- Cu impurity at the Sigma 11 (113) symmetric tilt boundary about [1-10] in fcc Al, substituting on the most open Al site, one solute atom per 0.93 nm²: r2SCAN (remark: this method missed its lab check) solute segregation energy, referenced to a substitutional site in bulk Al (negative values favour segregation) 0.18 eV